Calculated properties

formula, symmetry, case, functional, remark, result
TiSi2, "Cmcm, No. 63", "Pt diffusion via vacancies, on the Si site, paired with a V_Si, axes a < c < b", r2SCAN meta-GGA, not checked against measurements, solute-vacancy binding energy (positive if they attract) -0.22 eV
amorphous GaF3, -, "ligand transfer F* + Sn(acac)2 → acac* + SnF(acac), which hands acac to a top Ga atom (originally bonded to 5 F), 1.39 nm² cell", r²SCAN+rVV10, one site of one small amorphous model, zero-point correction to the activation barrier (from the adsorbed state) -0.01 eV; zero-point correction to the transition-state energy (relative to the separated reactants) -0.01 eV; zero-point correction to the adsorption energy before reaction 0 eV; zero-point correction to the reaction energy (from the separated reactants to the separated products) 0.00 eV
m-phase HfO2(001) on an amorphous SiO2 layer, -, Si atom (bonded to 4 O at 1.57 to 1.88 Å; 1.7 Å from the defect's centre; 3.8 Å into the amorphous SiO2 from the interface) at an O vacancy (charge +2; 4.6 Å into the amorphous SiO2 from the interface) in a stack, PBEsol ΔSCF on HSE06 geometries, atoms' shifts narrowly missed their lab check; one small model of the interface; a final state kept from drawing electrons into an empty level; the frozen core made Si's shifts 12% too large in test molecules, final-state (screening) part of the Si 2p shift (relative to the mean line inside the amorphous SiO2 without the defect) -0.27 eV
bare Rh(111), -, "Mo atom (in Cl3MoO; bonded to O and 3 Cl, and to 3 Rh of the surface) of the adsorbed product of the step MoOCl4 → MoOCl3* + Cl*, coverage 1.01 per nm²", r²SCAN ΔSCF on r²SCAN+rVV10 geometries, not checked against measurements; the product may have lower forms; less sure for a transition metal in a compound, "core-level Mo 3d5/2 binding-energy shift (relative to Mo bonded to O and 4 Cl in gaseous MoOCl4, after adding the adsorbate-free surface's work function) -5.63 eV; initial-state part of the Mo 3d5/2 shift (relative to Mo bonded to O and 4 Cl in gaseous MoOCl4, after adding the adsorbate-free surface's work function) -2.36 eV; final-state (screening) part of the Mo 3d5/2 shift (relative to Mo bonded to O and 4 Cl in gaseous MoOCl4, after adding the adsorbate-free surface's work function) -3.27 eV"
amorphous Si:H at 10 at.% H concentration (cell composition H12Si108), -, "reaction Si-H + HCl → Si-Cl + H2 of one molecule with one Si-H bond, attack on Si at one representative 1.5 Å bond, its nearest-neighbour distances being 1.50 Å to H and 2.33, 2.35 and 2.48 Å to Si, with the outgoing H attached to 1 Si", r²SCAN+rVV10, this method missed its lab check on reaction energies; a learned potential made the glass; some cells of the glass have a lower form, "free energy of reaction (each gas at 1 bar, with the by-product removed to the gas, 25 °C) -0.40 eV; free energy of reaction (each gas at 1 bar, with the by-product removed to the gas, 400 °C) -0.30 eV; free energy of reaction (each gas at 1 bar, with the by-product removed to the gas, 900 °C) -0.20 eV"
"In-Ga-Zn oxide (amorphous, 2:1:3 metal atomic ratio)", -, "In atom (bonded to 6 O; 2.74 Å from the defect) at interstitial H (charge +1; as a hydroxyl; nearest metals Zn at 2.4 Å, Zn at 2.5 Å, In at 2.5 Å, Ga at 2.7 Å and In at 2.7 Å)", LAK on r²SCAN geometries, "such values missed their lab check, which had only other elements; a learned potential made the glass; includes a lasting rearrangement of the glass", quadrupole coupling C_Q of ¹¹⁵In 213 MHz
the reaction SiH3CH3* → CH3* + SiH3* on Co/Si-terminated CoSi(100) precovered with 4.3 PF3 per nm², -, 1.17 nm² cell, harmonic transition-state theory on RPBE//rev-vdW-DF2, -, "log10 of the forward rate constant in s⁻¹ (200 °C) -6.4; log10 of the forward rate constant in s⁻¹ (300 °C) -3.1; log10 of the forward rate constant in s⁻¹ (400 °C) -0.9; log10 of the backward rate constant in s⁻¹ (300 °C, per site at unit coverages) 1.4; log10 of the reaction probability per collision from the gas (300 °C, if the layer doesn't block it) -20.0"
cyclo[CH(SiI)CHCHCHCH]* splitting into cyclo[CH(Si)CHCHCHCH]* and I* on Si-terminated HfSi(210) (lattice axes b < c < a), -, -, RPBE//rev-vdW-DF2, not checked against measurements, reaction energy (each species adsorbed separately) 0.15 eV
C, Fd-3m, "Sn on C's site next to a vacancy of C, net spin 2 μB at charge 0 and 1 μB at charge -1", DD-r²SCAN, -, transition level above valence band (0/-1) 2.41 eV; transition level below conduction band (0/-1) 3.18 eV
Pca2₁ ZrO2 with 6.25% Sn on the cation sites, -, "(001) thin film, in-plane biaxial strain -2%, one Zr30Sn2O64 quasirandom supercell, homogeneous ferroelectric switching along the polar/spacer layer-exchange path", DFT-LDA, not checked against measurements, "switching barrier 38.1 meV per formula unit; energy of the reversed state relative to the start, with the dopants left in place 0.0 meV per formula unit; spontaneous polarization (half the charge switched along c) 60.9 μC/cm²"
"Cl-substituted α-Ga2O3 (R-3c) ([Cl] = 2.6×10²¹ cm⁻³, 4.17% of O sites)", -, "without spin-orbit coupling, periodic arrangement of neutral dopant atoms, undoped bulk r2SCAN cell dimensions", LAK on r²SCAN geometries, not checked against measurements, "dopant scattering potential for electrons (rms matrix element times cell volume, between states 0.86 Å⁻¹ apart and 1.91 eV from the band edge) 5 eV Å³"
ferroelectric orthorhombic HfO2, -, "Ti–F complex (Ti_Hf–F_O), charge -1, spin 1, on the O site with 3 Hf at a mean 2.10 Å, about C1 symmetry, nucleus: Hf with 7 O at 2.06 to 2.29 Å, 3.48 Å from the atom with the most spin", DD-PBE0 on HSE06 geometries, hardly checked against measurements for such a metal; the electron may be partly the host's own; the isotropic part lacks core polarization, isotropic ¹⁷⁷Hf hyperfine coupling a 2.79 MHz; axial ¹⁷⁷Hf hyperfine coupling b (A∥ = a + 2b) 0.12 MHz